Computed values

With HSE06+D3, we obtain for ZnHgSeS (space group R3m) a total magnetic moment per atom of 0.0 μ_B/atom.